DFT results

| Crystal | Space group | Case | Functional | Result |
|---|---|---|---|---|
| W3NbTa2 | P4/mmm | - | PET-OMat-S (machine-learned potential) | highest phonon frequency at q = 0 for the cell used in the calculation 234.6 cm⁻¹ |
| Al3NiWNb | R3m | - | DFT-PBEsol | highest phonon frequency at q = 0 for the cell used in the calculation 570.9 cm⁻¹; mixing energy relative to W2NiAl3 and Nb2NiAl3 in the R-3m structure -24.40 meV/atom |
| η-manganese(II) nitride | - | +3% biaxial strain in the (001) plane | PET-OMat-S (machine-learned potential) | highest phonon frequency at q = 0 for the cell used in the calculation 553.4 cm⁻¹; energy difference ΔE with respect to the unstrained lattice 15.42 meV/atom; ⟨σ∥⟩ (tension positive) 7.447 GPa |
| Rb6Cl2IBr3 | C2 | - | DFT-r2SCAN | highest phonon frequency at q = 0 for the cell used in the calculation 122.8 cm⁻¹; mixing energy relative to Rb3ClBr2 and Rb3ClI2 in the Immm structure 3.569 meV/atom |